Simulation summary

Fe$_4$ZrSi$_2$(001) surface (P4$_2$/mnm, #136), 5.5 Å film / r2SCAN / N(E) within ~0.2 eV of E$_F$ 0.702 states/eV per atom / DOS spin polarization near E$_F$ -12.65 % / largest local magnetic moment (spin contribution) 2.839 μ_B
PdBa$_4$SeI$_2$ (P2/m, #10), neutral selenium antisite on the palladium site (SePd), 32-atom cell, from the pure elements / HSE06 (remark: doubtful: it includes the strain energy of another functional's geometry) / formation energy -3.0 eV
MoTi$_2$C$_3$ (Pnma, #62) / PBEsol / N(E) within ~0.4 eV of E$_F$ 0.352 states/eV per atom / Hill shear modulus 212.1 GPa / Hill-averaged Young's modulus 514.8 GPa / Poisson's ratio (Hill) 0.214 / polycrystalline longitudinal elastic wave velocity v$_l$ 9.575 km/s / transverse sound velocity v$_t$ of the polycrystalline aggregate 5.777 km/s
Mo$_3$TaSe$_4$Te$_4$ (Cm, #8), neutral molybdenum-site vacancy (VMo) (site 1 of 3), 24-atom cell, from the pure elements / HSE06 (remark: doubtful: it includes the strain energy of another functional's geometry) / formation energy 4.0 eV
Y3WHf3N8 (R-3m) / PBEsol / N(E) within ~0.4 eV of E$_F$ 0.291 states/eV per atom
Hf4S2Se5Te (Pm), Sb substituting for Se (site 4 of 5), 1 in 20 / r2SCAN+D3(BJ) / unit cell dimension a 6.487 Å / b-axis length 3.738 Å / length of lattice vector c 12.58 Å / mean dopant–neighbour distance over the 3 closest atoms 2.894 Å / lattice volume change on a per-atom basis -0.288 %
Zn$_4$Ir$_2$Ca (I4/mmm, #139) / r2SCAN / calculated electronic band gap 0.0 eV
AlSiO$_3$, (10$\bar{1}$0) surface slab, about 8 Å thick (on the ordered crystal's own axes), with Te for the outermost O / r2SCAN / ionization potential (IP) 3.7 eV
Al$_5$RhRu$_4$ (P4/mmm, #123) / r2SCAN / N(E) within ~0.2 eV of E$_F$ 0.635 states/eV per atom
Zr4NiSn (P4/mcc), Cd substituting for Sn, 1 in 4 / r2SCAN+SOC / N(E) within ~0.4 eV of E$_F$ 1.164 states/eV per atom
LaSc2Zn (P4/mmm), neutral La-on-Sc antisite, 32-atom cell, from the pure elements / MACE-MPA-0 (machine-learned potential) / formation energy 0.1 eV
Ni$_3$Pd$_3$GeSi$_5$ (P4mm, #99), neutral germanium-site vacancy (VGe), 48-atom cell / r2SCAN / N(E) within ~0.4 eV of E$_F$ 0.251 states/eV per atom